Calculations on tetragonal strontium calcium titanium nitride SrCaTi₂N₄ (P4/nmm) with r2SCAN meta-GGA yield a mean atomic volume of 14.0 Å^3/atom. Calculations on monoclinic cesium silver fluoride CsAgF₅ (P2₁) with r²SCAN+rVV10 yield a ρ of 4.59 g/cm³, an energy relative to the most stable decomposition products of 27 meV atom⁻¹ and a cohesive energy of 2.90 eV per atom. Calculations on monoclinic sodium tantalum oxide Na₅TaO₅ (C2/c) with r²SCAN+rVV10 yield a bulk modulus K of 64 GPa. Calculations on zinc blende cobalt(II) oxide with PBE+U yield a ρ of 5.10 g/cm³. In the lab, CoO (rock salt, Fm-3m) shows a density of 6.438 g/cm³ (299 K, X-ray density). With r2SCAN meta-GGA, we obtain for rhombohedral magnesium aluminate (MgAl₂O₄) (R3m) a calculated smallest direct band-gap energy Eg,dir of 5.49 eV. Calculations on rhombohedral manganese oxide Mn₅O₈ (R3̄m) with r²SCAN+U yield an E_form of -1.77 eV per atom. With DFT (PBE), we obtain for RbWF7 (R3) a mean atomic volume of 17.3 Å^3/atom. Calculations on trirutile LiFe₂F₆ (P4₂nm) with r²SCAN linear response, mean field yield a mean-field Néel temperature T_N from linear-response theory of 296 K. Calculations on NaZnN (Pmn21) with r2SCAN meta-GGA yield a ρ of 4.03 g/cm³, an energy relative to the most stable decomposition products of -22 meV atom⁻¹, a cohesive energy of 2.58 eV per atom and a DOS at the Fermi level of 0.02 per eV per atom. With r2SCAN meta-GGA, we obtain for KPt2Se3 (R-3m) a mean atomic volume of 25.7 Å^3/atom. Calculations on orthorhombic CuAlPN₃ (C222₁) with r²SCANh yield a calculated smallest direct band-gap energy Eg,dir of 3.01 eV, a ρ of 4.64 g/cm³ and an energy relative to the most stable decomposition products of 26 meV atom⁻¹. With r²SCAN+rVV10, we obtain for monoclinic Na₃TeF₇ (Cm) a mean atomic volume of 13.9 Å^3/atom. With r2SCAN meta-GGA, we obtain for Co3Ni2Be5 (P4/mmm) (no spin) a mean atomic volume of 8.6 Å^3/atom. Calculations on rhombohedral zinc gallium zirconium nitride Zn₂GaZr₂N₅ (R3m) with r²SCAN+rVV10 yield a mean atomic volume of 12.0 Å^3/atom. With r²SCAN+rVV10, we obtain for tetragonal potassium barium telluride KBa₂Te₂ (P4/nmm) a ρ of 3.77 g/cm³, an energy relative to the most stable decomposition products of 62 meV atom⁻¹, a cohesive energy of 3.70 eV per atom and a DOS at the Fermi level of 0.44 per eV per atom. Calculations on TlAtF6 (R-3) with HSE06 hybrid DFT yield a calculated smallest direct band-gap energy Eg,dir of 5.65 eV. With r²SCAN+rVV10, we obtain for monoclinic MoSeBr₃ (C2/m) a ρ of 5.22 g/cm³, an energy relative to the most stable decomposition products of 26 meV atom⁻¹ and a cohesive energy of 3.23 eV per atom. With DFT (PBE), we obtain for cubic Y-Co-Cu compound Y₂CoCu (Fm3̄m) an E_form of -0.18 eV per atom. Calculations on LiCuO2 (Pmmn) with r2SCAN meta-GGA yield a mean atomic volume of 8.5 Å^3/atom. With r2SCAN meta-GGA, we obtain for tetragonal titanium tungsten silicide Ti₅WSi₄ (P4/mnc) (NM calculation) a bulk modulus K of 171 GPa. Calculations on tetragonal titanium copper arsenide TiCuAs₂ (P4/nmm) with DFT (PBE) yield a ρ of 6.86 g/cm³, an energy relative to the most stable decomposition products of 76 meV atom⁻¹, a cohesive energy of 4.09 eV per atom and a DOS at the Fermi level of 0.55 per eV per atom. Calculations on tetragonal rhodium tantalum oxide RhTaO₄ (I4₁md) with HSE06 hybrid DFT yield a calculated band gap Eg of 2.74 eV. With r²SCAN+U, we obtain for monoclinic LaFeSiO₅ (C2/c) an E_form of -2.97 eV per atom. Calculations on triclinic iodine trichloride (ICl₃) (P1̄) with r²SCAN+rVV10 yield a ρ of 3.28 g/cm³, an energy relative to the most stable decomposition products of -80 meV atom⁻¹ and a cohesive energy of 1.70 eV per atom. When ICl3 (P-1) is measured, the density is 3.2 g/cm³.